Task: estimate the HSE06 result for the Si–P complex (Si_{In}–P_{In}) in zinc-blende indium(III) phosphide (charge +2, spin 1/2, about Cs symmetry, nucleus: Si with 4 P at 2.28 to 2.30 Å, part of the defect, 2.28 Å from the atom with the most spin) (remark: the isotropic part lacks core polarization).
Answer: ²⁹Si a_iso -21.6 MHz and ²⁹Si dipolar hyperfine coupling T (A∥ = a_iso + 2T) -3.71 MHz

Task: estimate the rev-vdW-DF2 result for AlF on Al-terminated Ni₂Al₃(101̄1).
Answer: minimum Al(ads)-Al(surf) bond distance 2.67 Å and length of the Al–F bond in the adsorbed state 1.68 Å

Task: estimate the rev-vdW-DF2 result for an ordered monolayer of the thiol C8H18S (R-SH → RS* + ½ H2, R = octyl) on Re(0001) (clean surface) (3.81 molecules per nm², 1 per cell) (remark: this kind of calculation missed its lab check; such tilts were far too large).
Answer: tail tilt angle θ from the surface normal 47 degrees

Task: estimate the r2SCAN result for an added Ir atom in a-Nb₂O₅ (charge +1, Fermi level at mid-gap, mean over cells' lowest sites) (remark: not checked against measurements; a learned potential made the glass; the glass settled further in some cells).
Answer: E_sol vs. bulk Ir 1.37 eV and E_sol vs. isolated Ir atom -5.73 eV

Task: estimate the r²SCAN+rVV10 result for the etch step (*O)Si(OH)3 + H2O(g) → *OH + Si(OH)4(g) (H2O breaking the last Si-O back bond, with a neighbouring group of the surface as the proton's relay; once the site has reacted with 2 H2O) on amorphous SiO2 with 1.4 free OH per nm² (at the Si that starts bonded to O at 1.62, O at 1.63, O at 1.63 and O at 1.64 Å, whose 1.64 Å bond breaks, 1.45 nm² cell) (remark: one patch of a glass that a learned potential made; one site of one small amorphous model; the surface is metastable, as it has a lower form).
Answer: pre-reaction highest occupied energy level of the slab with respect to vacuum -8.07 eV, lowest unoccupied orbital energy of the initial slab on the absolute vacuum scale -2.15 eV, E_HOMO of the reacted slab (E_vac = 0, any gas product removed) -7.99 eV and slab LUMO energy vs. vacuum after reaction, with any gas-phase product removed -2.00 eV

Task: estimate the r2SCAN result for interstitial Li diffusion in molybdenum monophosphide (P6̄m2) (remark: not checked against measurements).
Answer: activation energy for migration in the [001] direction 2.26 eV, upper bound on the migration barrier for three-dimensional diffusion 3.32 eV and solution energy at the highest saddle point, relative to bulk Li 4.08 eV

Q: What does r2SCAN give for Re diffusion along the coincidence interface of Mo(001) with TiN(001) (matched at 8:9 surface cells, rotated by 45°, TiN strained by -0.7% and -0.7%) (remark: this method missed its lab check; an idealized interface)?
A: The solute segregation energy from the preferred site in bulk molybdenum (negative for binding) is -0.74 eV.

Task: estimate the TASK result for a near-interface V_Ga at HfO₂/GaAs(110) (1.1 Å into the GaAs from interface 2, the lower (110) face of GaAs against HfO2, at a site bonded to 3 As + 1 O) (remark: one site in one model; shallow levels aren't counted; includes a wider rearrangement of the stack; the defect moves or rebonds away from this site).
Answer: lowest-energy charge state with the Fermi level at the GaAs valence band edge -1 e and stable defect charge state at E_F = E_C of GaAs -3 e

Task: estimate the r²SCAN+rVV10 result for the band of the symmetric Mo-O stretch of O bonded to three Mo (8 modes per cell) on O/Mo(110) (2×1), 0.5 ML in threefold hollow sites (1.1 nm² cell) (remark: not checked against measurements).
Answer: I_IR per cell (E ⊥ surface) 41 km/mol

Q: What does LDA on r²SCAN+rVV10 geometries give for a shorted capacitor of polar (Pca21) Hf0.5Zr0.5O2 (001) between Ti-ended TiN(111) electrodes (8 cation planes thick, ordered alloy, rock-salt TiN strained to fit the film, abrupt single-domain model, polarization counted from cubic fluorite, polarized from bottom to top, with one O vacancy between cation planes 2 and 3 from the bottom, on a site that is threefold in the bulk, one per 79 Å², neutral cell) (remark: not checked against measurements; the film became distorted at an interface)?
A: The formation energy of a vacancy with respect to O₂ at 0 K, without correction is 6.79 eV.

Q: What does DD-PBE0 on HSE06 geometries give for a Tc-on-Ti substitution (Tc_{Ti}) in rutile titania (P4₂/mnm) (charge 0, spin 3/2, about D2h symmetry, nucleus: Ti with 6 O at 1.92 to 1.99 Å, 3.57 Å from the atom with the most spin, mean of 4 alike)?
A: The spin-up minus spin-down electron count in the atom's Voronoi cell is 0.020 electrons.

Task: estimate the r²SCAN+rVV10 on rev-vdW-DF2 geometries result for an ordered monolayer of the alcohol C4H10O (R-OH → RO* + ½ H2, R = butyl) on bare Ni(111) (remark: not checked against measurements; a small difference, which magnifies errors).
Answer: differential reaction energy per molecule from 3.85 to 4.81 molecules/nm² (negative = favorable) -1.5 eV and differential reaction energy per molecule from 4.81 to 5.50 molecules/nm² (negative = favorable) 0.2 eV

Q: What does HSE06 give for a single oxygen vacancy with an added NH unit near the amorphous HfO₂/amorphous In₂O₃ heterointerface (0.0 Å into the amorphous HfO2 from interface 1) (remark: one site in one model; one charge is only metastable; the glass itself may hold the carrier; the passivant doesn't stay bonded at the defect; the defect moves or rebonds away from this site; a nearby site is lower; a lower state of another sort isn't counted; includes a wider rearrangement of the stack; its depth differs with its charge; this method missed its lab check)?
A: The E(+5/+4) − E_V, with E_V of amorphous In₂O₃ is 2.34 eV.

Q: What does r²SCAN+rVV10 give for the band of the scissor of SiH2 bonded to two O (one mode per cell) at the reacting site after the step O-SiH2(NHtBu)* + H2O → O-SiH2(OH)* + tBuNH2 (earlier: SiH2(NHtBu)2 binds at O-H and loses NHtBu as tBuNH2) on a-InGaZnO₄ (6.9 OH/nm²) (1.2 nm² cell) (remark: not checked against measurements; one small patch, and a learned potential made the glass; the product may have lower forms)?
A: The I_IR per cell (E ⊥ surface) is 6.7 km/mol.

Q: What does DD-RSH-CAM give for Be on Mg's site in MgAl2O4 spinel (Fd-3m) (remark: the host's gap may be too wide)?
A: The (+/0) donor level above the valence band is 2.09 eV and the (+/0) donor level below the conduction band is 7.15 eV.

Task: estimate the binary-encounter-Bethe (BEB) theory on G0W0 levels//ωB97X-D3(BJ) result for gaseous WO(OMe)2 (name: dimethoxooxotungsten) (remark: not checked against measurements).
Answer: total electron-impact ionization cross section at 8 eV 0.228 Å², total electron-impact ionization cross section at 10 eV 0.801 Å², total electron-impact ionization cross section at 12 eV 1.37 Å², total electron-impact ionization cross section at 15 eV 3.09 Å², total electron-impact ionization cross section at 20 eV 6.38 Å² and total electron-impact ionization cross section at 30 eV 11.2 Å²

Q: What does PBE0-D3(BJ)//ωB97X-D3(BJ) give for the gas-phase abstraction Ir(Me-amd)(CO)₂ + H → Ir(CH₃NC(CH₃)NCH₂)(CO)₂ + H₂ (Me-amd: N,N'-dimethylacetamidinate) (remark: the same calculation in ωB97M-V missed its lab check on transition metals' reaction enthalpies)?
A: The ΔH of reaction at 298 K is -61.9 kJ/mol.

Q: What does LAK on r²SCAN geometries give for an O atom (bonded to 1 In and 2 Ga; 2.85 Å from the defect) (the higher in coupling of 2 such) at an O vacancy holding two H (charge +2; as one H on metal and a hydroxyl; the missing O was bonded to 3 Ga; nearest metals Ga at 1.9 Å, Ga at 1.9 Å, Ga at 3.1 Å, Ga at 3.8 Å and Ga at 3.9 Å) in amorphous InGaO_x (In/Ga = 1/5) (remark: such values missed their lab check; a learned potential made the glass)?
A: The electric quadrupole coupling constant C_Q of the O-17 nucleus is 6.66 MHz.

Task: estimate the HSE06 result for missing O atom with F added, near the boundary of amorphous HfO₂ on amorphous SiO₂ (5.5 Å into the amorphous SiO2 from interface 1) (remark: one site in one model; a metastable level; this method missed its lab check).
Answer: E(+1/0) − E_V, with E_V of amorphous HfO₂ 4.52 eV and E(0/-1) − E_V, with E_V of amorphous HfO₂ 3.63 eV

Task: estimate the r²SCAN+rVV10 result for an Al atom (in C2H6Al; bonded to 2 C, and to 3 Co of the surface) of the adsorbed product of the step AlHMe2 → AlMe2* + H* on bare Co(0001) (coverage 1.19 per nm²) (remark: the product may have lower forms).
Answer: shortest Al–C bond length 1.95 Å, Al-C bond length (max) 2.02 Å, min. Al-Co bond length (to surface) 2.48 Å, maximum Al–Co bond distance to the substrate 2.50 Å and height h above the top non-H atom of the adsorbate-free slab 2.1 Å

Task: estimate the rev-vdW-DF2//r²SCAN+rVV10 result for the removal of one surface atom as NH3(g) on initially bare NbN(100), after adsorbing 15.5 H per nm² (0.78 nm² cell) (remark: not checked against measurements; a rebuilt layer, which a real surface needn't reach; an upper bound).
Answer: energy cost of removal at the easiest site found, with any ligands abstracted from the surface 1.43 eV

Task: estimate the ωB97M-V/C-PCM//B3LYP-D4 result for Si-Si oxidation by ClO⁻(aq) at SiH(OH)-Si (edge of H-passivated Si10 cage, Si(100) cluster model) (3 further explicit waters, etchant at 1 mol/L, multistep oxidation) (remark: this method missed its lab check; the change with temperature is unreliable; only the oxidant's O transfer was searched, and its Cl transfer may be much faster).
Answer: base-10 logarithm of the per-bond Eyring rate in s⁻¹ at 80 °C and an etchant concentration of 1 mol L⁻¹ 5.8

Task: estimate the r²SCAN+rVV10 result for a single Zr adatom on monolayer MoTe2.
Answer: d_min(adatom–Te) at the saddle point of the lowest-energy hopping path 2.87 Å, saddle-point height over the outermost atom of the clean surface, lowest-energy hopping path 2.20 Å, Bader charge at the transition state for the most favourable hop 0.65 e and magnitude of the adatom's Hirshfeld magnetic moment (spin only) at the easiest hop's transition state 2.69 μB

Task: estimate the DD-PBE0 on HSE06 geometries result for Sc on Si's site next to interstitial O in 4H-SiC (P63mc) (4H polytype, charge 0, spin 1/2, on the quasi-cubic site of Si, about Cs symmetry, nucleus: Si with 4 C at 1.84 to 1.93 Å, 4.8 Å from the atom with the most spin) (remark: the isotropic part lacks core polarization).
Answer: ²⁹Si a_iso -8.07 MHz and ²⁹Si dipolar hyperfine coupling T (A∥ = a_iso + 2T) -1.72 MHz

Q: What does RPBE on r²SCAN geometries give for interstitial Ti in RuSi (Pm-3m) (remark: not checked against measurements; it pushes an atom of Si off its site)?
A: The Ti defect formation energy (reference: elemental bulk Ti) is 5.11 eV.

Q: What does r2SCAN give for the recoil ejection of H2O from the surface of rearranged form of bare monoclinic HfO2(001), then modified (added HCl: 11.4 per nm²) (kick along the outward normal to the group H2O as a whole, which has 1 O-Hf bond to the surface and whose O lies 2.31 Å below the highest atom, 1.06 nm² cell at 0 K)?
A: The pre-recoil O–Hf bond distance between the kicked species and the surface is 2.18 Å, the pre-kick mean O-H bond length in the group is 0.98 Å, the total Bader charge of the group before recoil is 0.05 e, the Bader charge on the kicked O atom before the kick is -1.36 e and the average net atomic charge (Bader) per Hf atom bonded to it before the recoil is applied is 2.47 e.

Q: What does DD-PBE0 on HSE06 geometries give for a Pd-on-Si substitution (Pd_{Si}) in zinc-blende SiGe (an ordered alloy, charge -1, spin 1/2, about C1 symmetry, nucleus: Si with 4 Ge at 2.39 to 2.41 Å, 3.91 Å from the atom with the most spin) (remark: not the lowest state that a search found; the ground state is unsure; sensitive to the k-mesh; rough, as it's sensitive to the k-mesh; the isotropic part lacks core polarization)?
A: The ²⁹Si a_iso is -24.4 MHz and the ²⁹Si dipolar hyperfine coupling T (A∥ = a_iso + 2T) is -3.01 MHz.

Task: estimate the BEEF-vdW on rev-vdW-DF2 geometries result for an ordered monolayer of the alcohol C12H26O (R-OH → RO* + ½ H2, R = dodecyl) on bare Ir(111) (5.24 molecules per nm², 1 per cell) (remark: this kind of calculation missed its lab check; such changes were mostly too negative).
Answer: ΔWF upon coating -1.04 eV

Q: What does HSE06-D3(BJ)//r²SCAN+rVV10 with a ωB97M-V cluster correction give for the etch step (*Si)(*SiH)2Si• + Br2(g) → (*Si)(*SiH)2SiBr + Br(g) (the dangling bond taking Br from Br2) on H-Si(110) surface with each top Si atom singly terminated (1.25 nm² cell) (remark: not checked against measurements; without the halogen atom's spin-orbit coupling)?
A: The E_rxn (non-interacting products minus non-interacting reactants) is -1.68 eV and the final-state energy relative to the separated reactants (products still adsorbed) is -2.00 eV.

Q: What does ωB97X-D3(BJ) give for the gas-phase oxidative addition CuI + CH3OH → CuH(CH3O)I?
A: The Hirshfeld partial charge on the Cu atom of the first reactant is 0.36 e, the R_O–H (reacting bond in reactant 2) is 0.96 Å, the second-reactant Mayer bond order for the O–H bond that undergoes reaction is 0.98 and the O Hirshfeld charge (reactant 2) is -0.26 e.

Q: What does LAK ΔSCF on r²SCAN geometries give for an O atom (neighbours In at 2.05 Å (which has 5 O), In at 2.09 Å (6 O), In at 2.29 Å (4 O); 2.26 Å from the defect) at an O vacancy with one H 3.4 Å away (charge -1; as H on metal; the missing O was bonded to 3 In and 1 Zn; the metals nearest to the vacant site are Ga at 1.6 Å, In at 1.7 Å, In at 2.4 Å, Zn at 3.0 Å and In at 3.6 Å) in a-In–Ga–Zn–O with cation ratio In:Ga:Zn = 2:1:1 (remark: not checked against measurements; a learned potential made the glass; metals trap two of the electrons, and in HSE06 such forms are almost never as stable as charge +1; without the cell's charged background, about 0.2 eV higher per unit of positive charge)?
A: The O 1s XPS binding energy shift vs. the mean over O atoms in the defect-free film is -1.01 eV.

Task: estimate the LAK on r²SCAN geometries result for a Ga atom (bonded to 4 O; 3.32 Å from the defect) at an O vacancy holding one H (charge +1; as H on metal; the missing O was bonded to 4 In; nearest metals In at 2.1 Å, In at 2.1 Å, In at 2.4 Å, In at 2.5 Å and Ga at 3.4 Å) in amorphous In-Ga oxide (In:Ga = 2:1) (remark: such values missed their lab check; a learned potential made the glass).
Answer: ⁷¹Ga quadrupolar coupling constant C_Q 24.1 MHz